First-principles data

With r2SCAN meta-GGA, we obtain for tetragonal PdPt2Co (P4/mmm) (all spins aligned parallel) a magnetic moment of 0.80 Bohr magnetons per atom. Calculations on Mn5In2Al (I4/mmm) with HISS yield a magnetic moment of 2.32 Bohr magnetons per atom. Calculations on orthorhombic V2CuO6 (Amm2) with B3PW91 yield a magnetic moment of 0.11 Bohr magnetons per atom. With DFT-LDA, we obtain for Fe6GaTl (P4/mmm) (-1.5% biaxial strain in the (001) plane) a magnetic moment of 1.71 Bohr magnetons per atom.